When an Mn atom inserted into amorphous HfSiO₄ (charge +4, mean over cells' lowest sites) is calculated with r2SCAN meta-GGA (remark: this method missed its lab check; a learned potential made the glass; charge or spin leaves the guest in some cells), the distance from Mn to its nearest atom is 1.80 Å. We ran r2SCAN meta-GGA on an Mn atom inserted into amorphous HfO₂ (charge +4, mean over cells' lowest sites) (remark: this method missed its lab check; a learned potential made the glass) and found that its distance from Mn to its nearest atom is 1.82 Å.